First-principles data

r2SCAN run on A15 Cr3Ge, silicon substituting for germanium (SiGe), 1 of 8 replaced finished: a = 4.538 Å, average bond length at the dopant site (12 nearest neighbors) = 2.512 Å, relative variation of the volume per atom = -0.543 %
HSE06 run on LiCaAlN2 (P2_1/c), bismuth substituting for calcium (BiCa), 1 of 8 replaced finished: a = 5.834 Å, cell length b = 6.877 Å, lattice parameter c = 5.793 Å, average bond length at the dopant site (12 nearest neighbors) = 2.845 Å, relative variation of the volume per atom = 2.470 %
r2SCAN run on Ba2MnO4 (I4/mmm), Cs substituting for Ba, 1 in 10 (remark: not the ground state) finished: a = 3.933 Å, lattice parameter c = 13.38 Å, average bond length at the dopant site (9 nearest neighbors) = 2.907 Å, relative variation of the volume per atom = 1.091 %
r2SCAN run on scheelite-type BaWO4, cesium substituting for barium (CsBa), 1 of 4 replaced finished: a = 5.739 Å, lattice parameter c = 12.78 Å, average bond length at the dopant site (8 nearest neighbors) = 2.954 Å, relative variation of the volume per atom = 4.175 %
r2SCAN run on Mg3Pt4Zn (I4/mmm) finished: a = 4.139 Å, lattice parameter c = 14.09 Å
r2SCAN run on SrAg2Al2 (I4/mmm) finished: a = 4.378 Å, lattice parameter c = 11.54 Å, density = 5.364 g/cm³, average nearest-neighbor distance ⟨dNN⟩ = 2.787 Å, shortest interatomic distance = 2.632 Å
r2SCAN run on ScInAl2N4 (R-3m), oxygen substituting for nitrogen (ON) (site 1 of 5), x_O = 12.5% finished: a = 3.042 Å, lattice parameter c = 62.17 Å, average bond length at the dopant site (6 nearest neighbors) = 2.474 Å, relative variation of the volume per atom = 2.587 %
HSE06 run on TiGeO4 (Pmmm), N substituting for O (next to 3 Ge), 12.5% N finished: a = 2.919 Å, cell length b = 6.414 Å, lattice parameter c = 6.394 Å, average bond length at the dopant site (3 nearest neighbors) = 1.952 Å, relative variation of the volume per atom = 1.653 %
r2SCAN run on RbK2Mn2F7 (I4/mmm), gallium substituting for manganese (GaMn), 1 of 4 replaced (remark: not the ground state) finished: a = 4.206 Å, relative variation of the volume per atom = 1.002 %
r2SCAN run on Ba2LaRuO6 (R-3), vanadium substituting for ruthenium, 1 of 4 replaced (remark: not the ground state) finished: a = 6.065 Å, lattice parameter c = 14.65 Å, average bond length at the dopant site (6 nearest neighbors) = 1.900 Å, relative variation of the volume per atom = -0.861 %
r2SCAN run on Mg2Hf2Pt3 (R3m) finished: a = 4.516 Å, lattice parameter c = 21.98 Å
r2SCAN run on ZrFe3Ge2 (P6_3/mmc), ruthenium substituting for iron (RuFe) (14-fold site), 1 of 18 replaced finished: a = 4.018 Å, lattice parameter c = 12.61 Å, average bond length at the dopant site (14 nearest neighbors) = 2.728 Å, relative variation of the volume per atom = 0.775 %
r2SCAN run on Pd3InSn2 (C2/m), cadmium substituting for indium (CdIn), 1 of 6 replaced finished: a = 7.107 Å, cell length b = 12.21 Å, lattice parameter c = 5.572 Å, average bond length at the dopant site (6 nearest neighbors) = 2.789 Å, relative variation of the volume per atom = -0.035 %
r2SCAN run on L12 NbIr3, indium substituting for iridium (InIr), 1 of 24 replaced finished: a = 3.919 Å, average bond length at the dopant site (12 nearest neighbors) = 2.830 Å, relative variation of the volume per atom = 1.197 %
r2SCAN run on Hg5Zn2Te7 (F222), aluminum substituting for mercury (AlHg) (site 1 of 3), 1 of 10 replaced finished: a = 6.429 Å, cell length b = 6.428 Å, lattice parameter c = 45.23 Å, average bond length at the dopant site (4 nearest neighbors) = 2.652 Å, relative variation of the volume per atom = -0.210 %
r2SCAN+D3(BJ) run on TaMoS3Te (Pm) finished: a = 5.776 Å, cell length b = 3.283 Å, lattice parameter c = 13.15 Å